Simulation summary

AlGaInP3 [Imm2], -1% biaxial strain in the (001) plane; MACE-MPA-0 (machine-learned potential); volume per atom: 22.5 Å³ per atom
InLuLa2O6 [R3]; HSE06@PBE; theoretical band gap: 5.02 eV
In2BAs3 [P3m1]; PBE; ρ: 5.300 g/cm^3; mean nearest-neighbor separation: 2.388 Å; unit cell dimension a: 4.068 Å; c-axis lattice parameter: 10.17 Å; avg. NN distance at the B site (4 neighbors): 2.337 Å
Mg5Zn2O7 [R-3m], +1.5% uniaxial strain along [11-20]; PBEsol; volume per atom: 9.5 Å³ per atom